Computed values

RbEuP4O12 (space group P21/c) / r2SCAN meta-GGA / effective density of valence states at 300 K: 7.9e+20 per cm³ / distance to the next valence band of its spin: 0.00 eV / distance to the valence top of the other spin: 0.20 eV
MnTi3O8 (space group P63mc) / r2SCAN+U / effective density of valence states at 300 K: 3.5e+20 per cm³ / distance to the next valence band of its spin: 0.00 eV / distance to the valence top of the other spin: 0.14 eV
KMgNiIO6 (space group P312) / r2SCAN meta-GGA / effective density of valence states at 300 K: 7.8e+20 per cm³ / distance to the next valence band of its spin: 0.00 eV / distance to the valence top of the other spin: 0.06 eV
RbMgMoF6 (space group Imma) / r2SCAN+U / effective density of valence states at 300 K: 2.4e+20 per cm³ / distance to the next valence band of its spin: 0.15 eV / distance to the valence top of the other spin: 2.66 eV
NiCrO4 (space group C2/m) / r2SCAN+U / effective density of valence states at 300 K: 2.1e+20 per cm³ / distance to the next valence band of its spin: 0.01 eV / distance to the valence top of the other spin: 0.23 eV
RbSnVCl6 (space group P312) / r2SCAN+U+rVV10 / effective density of valence states at 300 K: 1.2e+20 per cm³ / distance to the next valence band of its spin: 0.72 eV / distance to the valence top of the other spin: 0.48 eV
Pb2PuCl8 (space group C2/m) / r2SCAN+rVV10 / effective density of valence states at 300 K: 3.6e+20 per cm³ / distance to the next valence band of its spin: 0.12 eV / distance to the valence top of the other spin: 0.33 eV
CuFeCr4S8 (space group F-43m) / r2SCAN meta-GGA / effective density of valence states at 300 K: 2.7e+19 per cm³ / distance to the next valence band of its spin: 0.00 eV / distance to the valence top of the other spin: 0.21 eV
LiCdWF8 (space group I-4) / r2SCAN+U / effective density of valence states at 300 K: 5.9e+20 per cm³ / distance to the next valence band of its spin: 2.28 eV / distance to the valence top of the other spin: 2.36 eV
CsGdW2O8 (space group P-3m1) / r2SCAN meta-GGA / effective density of valence states at 300 K: 1.4e+21 per cm³ / distance to the next valence band of its spin: 0.00 eV / distance to the valence top of the other spin: 0.00 eV
Ca2Mn3O8 (space group C2/m) / r2SCAN+U / effective density of valence states at 300 K: 3.5e+20 per cm³ / distance to the next valence band of its spin: 0.04 eV / distance to the valence top of the other spin: 0.33 eV
YBiFe2O6 (space group R3) / r2SCAN+U / effective density of valence states at 300 K: 2.7e+20 per cm³ / distance to the next valence band of its spin: 0.35 eV / distance to the valence top of the other spin: 0.00 eV
CsGd(CO3)2 (space group P-1) / r2SCAN meta-GGA / effective density of valence states at 300 K: 1.4e+21 per cm³ / distance to the next valence band of its spin: 0.03 eV / distance to the valence top of the other spin: 0.00 eV
Bi2MnCrO6 (space group P1) / r2SCAN+U / effective density of valence states at 300 K: 1.9e+20 per cm³ / distance to the next valence band of its spin: 0.21 eV / distance to the valence top of the other spin: 1.00 eV
CsMn(HSO4)(SO4)·2H2O (space group P1) / r2SCAN+U / effective density of valence states at 300 K: 5.6e+20 per cm³ / distance to the next valence band of its spin: 0.15 eV / distance to the valence top of the other spin: 1.24 eV
Li4Y3NpTe8 (space group R-3m) / r2SCAN+rVV10 / effective density of valence states at 300 K: 4.4e+19 per cm³ / distance to the next valence band of its spin: 0.00 eV / distance to the valence top of the other spin: 0.57 eV
RbBaCrO4 (space group Pnma) / r2SCAN+U / effective density of valence states at 300 K: 1e+20 per cm³ / distance to the next valence band of its spin: 0.00 eV / distance to the valence top of the other spin: 2.51 eV
Ba8CoNb6O24 (space group P-3m1) / r2SCAN+U / effective density of valence states at 300 K: 2.2e+20 per cm³ / distance to the next valence band of its spin: 0.01 eV / distance to the valence top of the other spin: 0.40 eV
K6LiFe24S26Cl (space group Pmm2) / r2SCAN meta-GGA / effective density of valence states at 300 K: 6.1e+20 per cm³ / distance to the next valence band of its spin: 0.51 eV / distance to the valence top of the other spin: 0.03 eV
Ca2CrO3(PO4) (space group Cm) / r2SCAN+U / effective density of valence states at 300 K: 1.5e+20 per cm³ / distance to the next valence band of its spin: 1.50 eV / distance to the valence top of the other spin: 1.57 eV
CuZnMo2O8 (space group P1) / r2SCAN meta-GGA / effective density of valence states at 300 K: 6e+20 per cm³ / distance to the next valence band of its spin: 0.04 eV / distance to the valence top of the other spin: 0.56 eV
Cs2Ac2NpS6 (space group C2/m) / r2SCAN+rVV10 / effective density of valence states at 300 K: 4.2e+20 per cm³ / distance to the next valence band of its spin: 0.00 eV / distance to the valence top of the other spin: 0.63 eV
RbPb2PuCl8 (space group Pmmm) / r2SCAN+rVV10 / effective density of valence states at 300 K: 3.9e+20 per cm³ / distance to the next valence band of its spin: 0.28 eV / distance to the valence top of the other spin: 1.67 eV
C8H16Br2CuN8O2 (space group P21/c) / r2SCAN+rVV10 / effective density of valence states at 300 K: 1.5e+20 per cm³ / distance to the next valence band of its spin: 0.00 eV / distance to the valence top of the other spin: 0.33 eV